[HSE06@PBE] SnTe, 2D slab: IP = 4.27 eV
[r²SCAN+rVV10] Mn2AsPO6, 2D slab (remark: not the ground state): IP = 4.90 eV
[LDA+U] CrCl3, sheet: IP = 7.59 eV
[DFT (PBEsol)] Sn3S2Se4, sheet (remark: doubtful): IP = 5.96 eV
[PBEsol+SOC] WSeTe, 2D slab, strained -2.4% along both in-plane axes: IP = 4.56 eV
[DFT (PBE)] WMo2Re2S10, 2D slab, strained +2.4% along both in-plane axes: IP = 4.90 eV
[PBE+D3(BJ)+SOC] InSe, 2D slab: IP = 5.96 eV
[revPBE] PbAsSe, 2D slab: IP = 5.64 eV
[SCAN] HfPtSe4, sheet: IP = 5.47 eV
[RPBE] Pt4Tl2Bi3Br3, 2D slab (remark: doubtful): IP = 4.82 eV
[DFT (PBEsol)] In3Al2GaO6, 2D slab (remark: doubtful): IP = 5.20 eV
[DFT (r2SCAN)] YSnSbS4, sheet, on the lattice of ScSnSbS4 (remark: doubtful): IP = 5.45 eV